RPA@r2SCAN run on Cs2Te (space group #225) finished: formation enthalpy = -1.2 eV/atom [experiment: Cs2Te (Pnma): formation enthalpy -361.42 kJ/mol (solution calorimetry)]
WC run on AlHf4 (space group #87) finished: density of states within about 0.2 eV of the Fermi energy = 1.206 states/eV per atom